Task: estimate the DFT-r2SCAN result for Li2BaCaP2 in P-3m1 (at 300 K).
Answer: median free path ℓ of the phonons that carry heat 19 nm, median group velocity v_g of the heat carriers 2.7 km/s and thermal-conductivity-weighted median phonon lifetime 7.8 ps

Q: What does r2SCAN+U+rVV10 give for FeOCl in Pmmn (at 300 kelvin)?
A: The median free path ℓ of the phonons that carry heat is 53 nm, the median group velocity v_g of the heat carriers is 3.1 km/s and the thermal-conductivity-weighted median phonon lifetime is 14 ps.

Task: estimate the DFT-r2SCAN result for YScO2Te in P2_1/m (at 300 kelvin).
Answer: median free path ℓ of the phonons that carry heat 29 nm, median group velocity v_g of the heat carriers 2.6 km/s and thermal-conductivity-weighted median phonon lifetime 11 ps

Q: What does DFT-r2SCAN give for YWN3 in Ama2 (at 600 kelvin)?
A: The median free path ℓ of the phonons that carry heat is 16 nm, the median group velocity v_g of the heat carriers is 3.0 km/s and the thermal-conductivity-weighted median phonon lifetime is 4.7 ps.

Task: estimate the DFT-r2SCAN result for La2TiS5 in Pnma (at 300 K).
Answer: median free path ℓ of the phonons that carry heat 26 nm, median group velocity v_g of the heat carriers 2.8 km/s and thermal-conductivity-weighted median phonon lifetime 8.6 ps

Q: What does DFT-r2SCAN give for La3BeVS7 in P63 (at 600 K)?
A: The median free path ℓ of the phonons that carry heat is 15 nm, the median group velocity v_g of the heat carriers is 2.3 km/s and the thermal-conductivity-weighted median phonon lifetime is 6.7 ps.

Q: What does DFT-r2SCAN give for AlGeO3 in P-31m (at 300 kelvin)?
A: The median free path ℓ of the phonons that carry heat is 210 nm, the median group velocity v_g of the heat carriers is 4.7 km/s and the thermal-conductivity-weighted median phonon lifetime is 41 ps.

Task: estimate the DFT-r2SCAN result for Ca3AlP3 in Cmce (at 600 kelvin).
Answer: median free path ℓ of the phonons that carry heat 17 nm, median group velocity v_g of the heat carriers 3.5 km/s and thermal-conductivity-weighted median phonon lifetime 4.6 ps